According to r²SCAN+rVV10, the reaction Mg-O + HF → Mg-F + H-O of one molecule with one Mg-O bond in amorphous CaMgSi2O6 (at one 2.14 Å bond picked as typical, with the attacked Mg bonded to 4 O, and the leaving O to 1 Si and 3 Mg at angles of 88°, 116° and 133° to the bond, in the product) (remark: a learned potential made the glass; other bonds change too; the molecule falls apart with no barrier) has a partial charge of the attacked magnesium from Bader analysis of 1.70 e, a q_Bader(leaving O) of -1.53 e, a Bader charge of the molecule-derived F of -0.87 e and a Bader charge of the transferred hydrogen of 0.66 e.